We ran rMGGAC on Sr2CdSb2 (#36) and found that its theoretical energy band gap is 1.30 eV.
We ran r2SCAN on Sr2PtO4 (#74) and found that its wavenumber of the lowest-lying optical phonon at the Brillouin zone centre (negative if imaginary) is 72.56 cm^-1.
When BaVO2 (#166) is calculated with PBEsol (remark: not the ground state), the formation energy per atom is -2.02 eV per atom.
We ran HSE12 on Cs2TeBr3Cl3 (#8) and found that its average volume per atom is 36.9 A^3/atom.
When full-Heusler MnNi2Sb is calculated with HSE06, the DOS within ~0.2 eV of EF is 0.302 states/eV per atom, the spin polarisation of the electronic states near the Fermi level is -1.61 % and the largest on-site spin moment is 4.271 μ_B.
We ran GFN1-xTB (tight binding) on Al4P2AsSb (#38) (remark: without LO-TO splitting) and found that its maximum zone-center phonon frequency (no LO-TO splitting) is 414 cm^-1.
We ran GFN1-xTB (tight binding) on ordered Si0.5Ge0.5 (#115) and found that its average volume per atom is 23.1 A^3/atom.
We ran PBEsol on In6P2AsSb3 (#156) (remark: without LO-TO splitting) and found that its maximum zone-center phonon frequency (no LO-TO splitting) is 300 cm^-1.
We ran r2SCAN on ZrTiPSe2 (#10) and found that its theoretical energy band gap is 0.00 eV.
We ran PBEsol on Ba3WO6 (#12) and found that its average volume per atom is 16.6 A^3/atom.
We ran r2SCAN on MgHg4Se2Te3 (#119) and found that its theoretical energy band gap is 0.00 eV.
We ran MS2 on Na2Al2Se3S (#1) (remark: doubtful) and found that its direction-averaged hole mass mh (harmonic mean) is 1.724 m_e.
We ran r2SCAN on Ga3AlN3P (#160) (biaxially strained by -1% in the (0001) plane) and found that its average volume per atom is 13.0 A^3/atom.
When BeOsSn (#107) is calculated with N12, the compression modulus is 181 GPa.
We ran PET-OMat-S (machine-learned potential) on Re3FeB4 (Pm) and found that its ΘD (elastic) is 466.9 K.
When Ce2O2Te (P-3m1) is calculated with PBEsol, the magnetization M is 0.40 μ_B/atom.